crystal & symmetry & system & theory & remark & result \\
\hline
MgCd3Pt4In4 & P-43m & - & r²SCAN & - & mass per unit volume 10.27 g cm⁻³; average nearest-neighbor distance 2.748 Å; a-axis lattice constant 6.374 Å; average distance between Mg and its 4 nearest neighbours 2.722 Å; average distance between Cd and its 4 nearest neighbours 2.773 Å \\
TiIr2In & No. 123 & - & PBEsol & - & minimum optical phonon frequency ω_min at the Γ point (imaginary modes negative) 66.70 cm^-1 \\
Ta2GaC MAX phase & - & (0001) plane strained biaxially by -2.4% & HSE06 & without LO-TO splitting & highest Γ-point phonon frequency 718 cm^-1 \\
Mg2PtZn & No. 194 & - & HSE06 & without LO-TO splitting & highest Γ-point phonon frequency 317 cm^-1 \\
Ca2ZnO2Br2 & No. 12 & - & PBEsol & - & hole effective mass (harmonic mean over directions) 1.232 m_e; arithmetic mean of the Voigt and Reuss shear moduli 16.65 GPa; Young's modulus (Voigt–Reuss–Hill average) 44.91 GPa; Hill-averaged Poisson ratio 0.349; aggregate compressional wave velocity VP 4.121 km/s \\
Al2BP2As & No. 156 & (0001) plane strained biaxially by -0.5% & LDA & - & theoretical band gap 0.8 eV \\
TlZnRhI6 & No. 149 & in the TlCdRhI6 lattice & HSE06 & - & theoretical band gap 2.0 eV \\
InSn & No. 123 & under uniaxial strain of -1% in the [100] direction & LDA & doubtful: the k-mesh, or the interpolation on it, may be too coarse & volume per atom 25 Å³ per atom \\
TiCuB & Cmcm & -2.25% biaxial strain in the (001) plane & r²SCAN & - & volume per atom 10 Å³ per atom \\
Cu2AlGaTe4 & I-4 & - & PBEsol & doubtful & direction-averaged optical dielectric constant 12.21; long-wavelength refractive index n∞ averaged over polarisation directions 3.494 \\
Cs2RuBr6 & Fm-3m & - & r²SCAN & - & volume per atom 35 Å³ per atom \\
RhPt2Zn & Cmmm & -4.5% biaxial strain in the (001) plane, other dimensions held & PET-OMat-S (machine-learned potential) & - & strain-induced change in total energy 106.9 meV per atom; average in-plane normal stress (+ tensile, − compressive) -29.56 GPa \\